First-principles data

Calculations on the reaction O-H* + MoCp2H2 → O-MoH2(C5H5)* + CpH (MoCp2H2 = bis(cyclopentadienyl)dihydridomolybdenum) on amorphous SiO₂ with 4.1×10¹⁴ OH/cm² (1.45 nm² cell, gas at 10 Pa) with transition-state theory on rev-vdW-DF2//r²SCAN+rVV10 (remark: this method missed its lab check on sticking probabilities; one patch of a glass that a learned potential made; the adsorbed and transition states count from slightly different forms of the surface; the reference surface relaxed to a lower form; the slab has a lower form; with estimated vibrations) yield a log10 of the surface reaction rate constant relative to the adsorbed state, k in s⁻¹, T = 250 °C of 2.9.

With r²SCAN, we obtain for wurtzite AlN with 4.17% Mg on the cation sublattice and 4.17% O on the anion sublattice (stress-free, one quasi-random Al46Mg2N46O2 cell) a longitudinal acoustic velocity along c (open circuit) of 10.98 km/s.

With binary-encounter-Bethe (BEB) theory on Hartree-Fock orbitals with an ωB97M-V threshold, we obtain for gaseous SnH2I2 (name: dihydridodiiodotin) (remark: not checked against measurements) a total electron ionization (EI) cross-section maximum of 15.0 Å² and an electron energy E_max at peak ionization cross section of 54 eV.

With rev-vdW-DF2, we obtain for Ni(CH₃N(CH₂)CH₂CH₂N(CH₃)CH₃)Cl₂ adsorbed on NiAl(110) terminated by both Al and Ni atoms (remark: some starts fell apart, so it may be short-lived) a minimum adsorbate–surface Cl–Al distance of 2.38 Å, a longest carbon-nitrogen bond length in the adsorbate of 1.50 Å, an adsorbate C–C bond length of 1.53 Å, a nickel–nitrogen bond length in the adsorbate of 2.12 Å and a longest nickel-chlorine bond length in the adsorbate of 2.54 Å.

Calculations on Co-doped monoclinic Hf₀.₅Zr₀.₅O₂ (P21/c) with Co on 3.12% of cation sites and charge-compensating vacancies on 1.56% of O sites (stress-free, one quasi-random Zr16Hf15CoO63 cell) with r²SCAN (remark: not checked against measurements) yield a one third of the trace of the optical dielectric tensor of 4.69.

Calculations on interstitial Ni in cubic BAs (F-43m) with HSE (remark: a lower state may be missing; a further charge may be stable; this method missed its lab check) yield an upper limit of the stable charge-state range of 1 e and a lowest stable net charge of 0.00 e.

With B2GP-PLYP-D3(BJ)//ωB97X-D3(BJ), we obtain for the gas-phase ion-pair formation e⁻ + MoOCl(NEtMe) → MoOCl⁻ + NEtMe⁺ (rearranged) + e⁻ (remark: not checked against measurements; a ground state's spin is unsure) a reaction threshold energy from thermochemistry at 0 K of 7.24 eV.

Calculations on polar orthorhombic (Pca21) HfO2 with Ca on 6.25% of the cation sites and compensating vacancies on 3.12% of the O sites ((111) film at +2% biaxial strain, one quasi-random Hf30Ca2O62 cell) with r²SCAN+rVV10 (remark: not checked against measurements) yield an a-axis lattice parameter of 5.279 Å, a b-axis lattice parameter of 5.065 Å and a lattice parameter c of 5.117 Å.